First-principles data

## methylated a-SiO2 slab modeling SiOCH, bearing 2.8 Si-CH3 groups and 1.4 OH groups per nm², bis(ethylcyclopentadienyl)ruthenium adsorbed on a full inhibitor layer of (diethylamino)trimethylsilane (bound by SiMe3(NEt2) + H* → SiC3H9* + C4H11N; 0.7 per nm²), 1.45 nm² surface unit cell
transition-state theory on rev-vdW-DF2//r²SCAN+rVV10 results
remark: not checked against measurements; one patch of a glass that a learned potential made; the slab may have a lower form; with estimated vibrations
Arrhenius activation energy for molecular desorption (250 °C): 0.61 eV
log10 of the first-order rate constant for molecular desorption in s⁻¹ at 150 °C: 11.0
log10 of the first-order rate constant for molecular desorption in s⁻¹ at 250 °C: 12.4